1. monoclinic CAsON2S2F5 (space group P21/c, #14): r2SCAN+rVV10 volumetric mass density 2.91 g/cm³, decomposition energy ΔE_d (compound minus competing phases) 161 meV atom⁻¹, E_coh 4.03 eV atom⁻¹
2. orthorhombic AsPO5 (space group P212121, #19): DFT (r2SCAN) volumetric mass density 3.92 g/cm³, decomposition energy ΔE_d (compound minus competing phases) -76 meV atom⁻¹, E_coh 4.67 eV atom⁻¹
3. tetragonal MgFeGaO4 (space group P4122, #91): r2SCAN+U volumetric mass density 4.90 g/cm³, decomposition energy ΔE_d (compound minus competing phases) 9 meV atom⁻¹
4. Zr3Te2 (space group I4/mmm): optB86b-vdW volumetric mass density 7.01 g/cm³, decomposition energy ΔE_d (compound minus competing phases) 54 meV atom⁻¹, density of states at the Fermi level 0.56 per eV per atom
5. NaScTiO4 (space group Pmc21): DFT (r2SCAN) volumetric mass density 3.88 g/cm³, decomposition energy ΔE_d (compound minus competing phases) 10 meV atom⁻¹, E_coh 6.26 eV atom⁻¹
6. monoclinic HfZr2C2 (space group C2/c, #15): DFT (r2SCAN) volumetric mass density 8.26 g/cm³, decomposition energy ΔE_d (compound minus competing phases) 54 meV atom⁻¹, E_coh 7.44 eV atom⁻¹, density of states at the Fermi level 0.45 per eV per atom
7. monoclinic Sn4S5 (space group C2/m, #12): DFT (r2SCAN) volumetric mass density 4.47 g/cm³, decomposition energy ΔE_d (compound minus competing phases) 31 meV atom⁻¹, E_coh 3.55 eV atom⁻¹
8. monoclinic MoO(PO4) (space group Cc, #9): r2SCAN+U volumetric mass density 3.96 g/cm³, decomposition energy ΔE_d (compound minus competing phases) 6 meV atom⁻¹ [measured: MoO(PO4) (P4/n): density 4.19 g/cm³ (single crystal, X-ray density, X-ray diffraction)]
9. Nb2Ni3Ge (space group P63/mmc): revTPSS volumetric mass density 9.19 g/cm³, density of states at the Fermi level 1.32 per eV per atom
10. monoclinic Rb3FeO3 (space group C2/m, #12): DFT (r2SCAN) volumetric mass density 4.27 g/cm³, decomposition energy ΔE_d (compound minus competing phases) 1 meV atom⁻¹, E_coh 3.77 eV atom⁻¹
11. barite-type BaBeF4: r2SCAN+rVV10 volumetric mass density 4.58 g/cm³, decomposition energy ΔE_d (compound minus competing phases) -109 meV atom⁻¹, E_coh 5.59 eV atom⁻¹
12. tetragonal BaS3 (space group P-421m, #113): DFT (r2SCAN) volumetric mass density 3.85 g/cm³, decomposition energy ΔE_d (compound minus competing phases) -28 meV atom⁻¹, E_coh 4.01 eV atom⁻¹ [measured: density 3.94 g/cm³]
13. chalcopyrite MgSiP2: DFT (r2SCAN) volumetric mass density 2.28 g/cm³, decomposition energy ΔE_d (compound minus competing phases) -77 meV atom⁻¹, E_coh 3.81 eV atom⁻¹ [measured: density 2.3 g/cm³ (chalcopyrite, 298 K, X-ray)]
14. NaYO2 (space group C2/c): DFT (r2SCAN) volumetric mass density 4.40 g/cm³, decomposition energy ΔE_d (compound minus competing phases) -124 meV atom⁻¹, E_coh 5.77 eV atom⁻¹
15. monoclinic CaLaFeWO6 (space group Pc, #7): r2SCAN+U volumetric mass density 6.84 g/cm³, decomposition energy ΔE_d (compound minus competing phases) 48 meV atom⁻¹
16. anatase TiO2 (space group I41/amd): DFT (r2SCAN) volumetric mass density 3.88 g/cm³, decomposition energy ΔE_d (compound minus competing phases) -152 meV atom⁻¹, E_coh 6.77 eV atom⁻¹ [measured: density 3.9 g/cm³ (anatase), cohesive energy 6.5625 eV per atom (anatase, 0 K)]
17. tetragonal Fe5Ni4 (space group I4/mmm, #139): DFT (r2SCAN) volumetric mass density 8.37 g/cm³, decomposition energy ΔE_d (compound minus competing phases) 43 meV atom⁻¹, E_coh 4.71 eV atom⁻¹, density of states at the Fermi level 0.43 per eV per atom
18. monoclinic NaGaP (space group C2/m, #12): DFT (r2SCAN) volumetric mass density 3.21 g/cm³, decomposition energy ΔE_d (compound minus competing phases) -11 meV atom⁻¹, E_coh 2.94 eV atom⁻¹
19. Mn3WO6 (space group R-3): r2SCAN+U+rVV10 volumetric mass density 6.22 g/cm³, decomposition energy ΔE_d (compound minus competing phases) 22 meV atom⁻¹
20. orthorhombic Cs2LiVO4 (space group Cmc21, #36): DFT (r2SCAN) volumetric mass density 4.25 g/cm³, decomposition energy ΔE_d (compound minus competing phases) -28 meV atom⁻¹, E_coh 4.82 eV atom⁻¹
21. LiCa4B3N6 (space group Im-3m): DFT (r2SCAN) volumetric mass density 2.65 g/cm³, decomposition energy ΔE_d (compound minus competing phases) -41 meV atom⁻¹, E_coh 5.43 eV atom⁻¹ [measured: density 2.615 g/cm³ (cubic, X-ray density)]
22. half-Heusler ScPtSb (space group F-43m): DFT (r2SCAN) volumetric mass density 9.38 g/cm³, decomposition energy ΔE_d (compound minus competing phases) -265 meV atom⁻¹, E_coh 5.39 eV atom⁻¹
23. BaSi4O9 (space group P321): DFT (r2SCAN) volumetric mass density 3.98 g/cm³, decomposition energy ΔE_d (compound minus competing phases) 30 meV atom⁻¹, E_coh 6.39 eV atom⁻¹
24. tetragonal PtCrO4 (space group I41md, #109): DFT (r2SCAN) volumetric mass density 8.46 g/cm³, decomposition energy ΔE_d (compound minus competing phases) -3 meV atom⁻¹, E_coh 4.83 eV atom⁻¹, density of states at the Fermi level 0.31 per eV per atom